Simulation summary

Compound  Space group  Case  Method  Remark  Average outward breathing displacement of the defect's nearest neighbours [Å]  Maximum atomic displacement in the host lattice [Å]
Ge3Si2C  I-4m2  neutral Si vacancy, 54-atom cell  r2SCAN  -  -0.255  0.397
Cr5 Cs1 S8  C2/m, monoclinic  neutral chromium-site vacancy (site 3 of 3), periodic cell with 28 atoms  r2SCAN  not the ground state  0.101  0.253
WMo3  P2/m  neutral W vacancy, 32-atom cell  r2SCAN  -  -0.012  0.036
half-Heusler YPdBi  F-43m  neutral Bi vacancy, 24-atom cell  r2SCAN  -  0.078  0.078